Calculated properties

Compound & Space group & Theory & net magnetization [μB/atom] \\
\hline
RhVO$_{4}$ & #14 & r2SCAN & 0.00 \\